Simulation summary

TiGeO4 [Cmmm], -0.75% uniaxial strain along [001] by rigid-ion Morse (force field) → E_strained − E_unstrained 0.742 meV/atom, uniaxial stress (tension positive) -3.206 GPa
BaCu₃O₄ [Cmmm], +4.5% uniaxial strain parallel to [001] by DFT-PBEsol (remark: doubtful) → E_strained − E_unstrained 5.243 meV/atom, uniaxial stress (tension positive) 2.550 GPa